Calculated properties

[r2SCAN+rVV10//rev-vdW-DF2] dissociation of adsorbed SiHCl₃ into adsorbed SiHCl₂ and Cl on Rh(211) (remark: the same calculation in rev-vdW-DF2 missed its lab check; it probably has a faster way to split; the saddle is mainly another motion than the bond's breaking; the slab's lower magnetic state isn't used; further bonds break past the saddle): activation energy from the adsorbed reactant = 0.09 eV, transition-state level on the energy profile, with the gas-phase reactant as zero = -1.06 eV